| Crystal | Theory | Remark | Thermochemical threshold energy at 0 K [eV] |
|---|---|---|---|
| gas-phase dissociative electron attachment e⁻ + Ni(EtCp) → Ni⁻ + EtCp | ωB97M-V//ωB97X-D3(BJ) | not checked against measurements | 1.75 |
| electron-attachment-induced fragmentation of gaseous In(OSiH3) into SiH3O⁻ and a neutral indium atom | ωB97M-V//ωB97X-D3(BJ) | not checked against measurements | 1.21 |